TiCr5 (C2/m), -1.6% biaxial strain in the (010) plane by HSE06 => calculated band gap 0.00 eV
rhombohedral In3GaAs3P (R3m, rhombohedral) by LDA (remark: doubtful: it includes the strain energy of another functional's geometry) => energy of formation -0.19 eV per atom
monoclinic Sc4GeSe2Te (P2/m, monoclinic) by HSE06 => calculated band gap 0.00 eV
tetragonal AgCu2SbTe4 (I-42m, tetragonal), external pressure of 6 GPa by TASK => density of states within about 0.2 eV of the Fermi level 0.077 states/eV per atom
2H-CuAlO2 (P63/mmc), at 12 GPa by HSE06 => calculated smallest direct gap 4.021 eV
ZrSiC2 (P3m1) by DD-RSH-CAM => calculated band gap 1.39 eV
cubic LaSn3P4 (Pm-3m, cubic) by LDA => elastic Debye temperature 300.9 K
orthorhombic Ta2NbV3Mn6 (Cmmm, orthorhombic) by PET-OMat-S (machine-learned potential) (remark: without LO-TO splitting) => top optical phonon 334 cm⁻¹
La5Si2O12 (C2/m) by r2SCAN => volume 14.3 Å³ per atom
InAl7N5AsP2 (Pm) by r²SCAN+D3(BJ) => energy of formation -0.80 eV per atom
cubic PbSe2 (Fd-3m, cubic) by HSE06 (remark: doubtful) => calculated band gap 0.26 eV
tetragonal CdIn2SiN4 (I-42m, tetragonal), external pressure of 5 GPa by PBEsol (remark: without LO-TO splitting) => top optical phonon 799 cm⁻¹